First-principles data

BSiGeAs in I2_12_12_1 (1/1 superlattice) was studied in HSE06 hybrid DFT, where its mean distance from Ge to its 2 nearest neighbours equals 2.085 Å.